First-principles data

compound & space group & case & measured & theory & remark & result \\
\hline
ilmenite zinc tin trioxide & - & (10$\bar{1}$1) surface, 17.5 Å thick film & - & HLE16 & - & electron affinity 6.0 eV \\
Ag$_{3}$Co$_{3}$Al$_{2}$ intermetallic & Pm & - & - & DFT-PBEsol & - & volume 14 Å³/atom \\
CoPd$_{2}$ intermetallic & C2/m & - & - & DFT (r2SCAN) & - & density of states within about 0.2 eV of the Fermi level 0.769 states/eV per atom; spin polarisation near the Fermi level -68.68 %; largest spin moment on one atom 2.264 μB \\
TiB & Pnma & (110) surface, 8.1 Å film & bulk TiB (Pnma): band gap = 0 eV (a metal, no gap) & hybrid DFT (HSE06) & - & calculated band gap 0.0 eV \\
Co$_{2}$PtNi$_{2}$ intermetallic & - & (10-11) film, thickness ≈ 9 Å, indices referred to the ordered cell, Pd substituted for the outermost Co & - & DFT (LDA) & - & density of states within about 0.2 eV of the Fermi level 1.386 states/eV per atom; spin polarisation near the Fermi level -59.90 %; largest spin moment on one atom 1.766 μB \\
Co$_{4}$Ni intermetallic & Immm & - & - & DFT (r2SCAN) & - & density of states within about 0.2 eV of the Fermi level 0.860 states/eV per atom; spin polarisation near the Fermi level -70.37 %; largest spin moment on one atom 1.892 μB \\
MoRu2 & - & (0001) film, about 13 Å thick & - & hybrid DFT (HSE06) & - & calculated band gap 0.0 eV \\
yttrium scandium indium nitride YSc$_{3}$In$_{2}$N$_{6}$ & Amm2 & $\mathrm{V_{N}}$[0] (next to 1 In and 5 Sc), 24 atoms per supercell, pure elements as reference & - & PET-OMat-S+D3(BJ) (machine-learned potential) & - & formation energy 3.3 eV \\
Ba2TbSbO6 & Fm-3m & (110) surface, 6.0 Å film & - & hybrid DFT (HSE06) & - & calculated band gap 3.1 eV \\
BaAuGa2 & R-3m & (11-20) surface, 4.4 Å film & - & DFT (r2SCAN) & - & density of states within about 0.2 eV of the Fermi level 0.979 states/eV per atom \\
NbMo$_{11}$Al$_{4}$ intermetallic & I$\bar{4}$2m & $\mathrm{Nb_{Al}}$[0], 32 atoms per supercell, pure elements as reference & - & DFT (r2SCAN) & - & formation energy 1.7 eV \\
Cd$_{3}$PbSe$_{2}$S$_{2}$ & Cm & - & - & DFT-PBEsol & - & bulk modulus 38 GPa \\
SrAuCuSi2 & I-4m2 & - & - & DFT-PBEsol & - & elastic constant C33 174.1 GPa; elastic constant C44 62.29 GPa; Poisson's ratio (Hill average) 0.273; longitudinal speed of sound in a polycrystal 4.740 km/s; transverse speed of sound in a polycrystal 2.650 km/s; elastic Debye temperature 334.4 K \\
PdIn$_{4}$ intermetallic & P4/nbm & (001) surface, 11.6 Å thick film & - & EV93 & - & work function 3.2 eV \\
In4PAsSb2 & P3m1 & (11-20) surface, 6.6 Å film & - & HISS+SOC & - & electron affinity 4.1 eV \\
titanium disulphide & P6$_{3}$mc & sheet, 2L & - & r2SCAN+D3(BJ) & doubtful & electron affinity 5.9 eV \\
OsO2Cl2 & I4/mmm & sheet, 3 layers & - & HISS & - & calculated band gap 0.0 eV \\
Ag$_{8}$Al intermetallic & I4/mmm & (001) surface, 4.1 Å thick film & - & optB88-vdW & - & work function 4.4 eV \\
cadmium mercury sulfide CdHgS$_{2}$ & Pna2$_{1}$ & (100) surface, 3.6 Å thick film & - & hybrid DFT (HSE06) & - & calculated band gap 2.3 eV \\
TiAu$_{4}$ intermetallic & C2/m & $\mathrm{Ga_{Au}}$, 1 of 24 replaced & - & HISS & - & density of states within about 0.4 eV of the Fermi level 0.372 states/eV per atom \\
magnesium titanium oxide Mg$_{6}$TiO$_{8}$ & Fm$\bar{3}$m & $\mathrm{Ga_{Mg}}$, Ga doping level: 16.7% & - & ωB97X & - & calculated gap between filled and empty levels 6.562 eV; net spin moment of the cell 1 μB; largest spin moment on one atom 0.858 μB \\
YLaNa$_{2}$Te$_{2}$S$_{2}$ & P2/m & - & - & DFT-PBEsol & - & bulk modulus 34 GPa \\
Ge$_{2}$Bi$_{2}$Te$_{5}$ & R3m & $\mathrm{Sb_{Bi}}$ (site 2 of 2), 1 of 8 replaced & - & PET-OMat-S (machine-learned potential) & doubtful: it includes the strain energy of another functional's geometry & substitution energy 0.2 eV \\
Ta$_{4}$Ru intermetallic & I4/m & (100) surface, 7.2 Å thick film & - & r2SCAN+D3(BJ) & - & density of states within about 0.2 eV of the Fermi level 0.777 states/eV per atom \\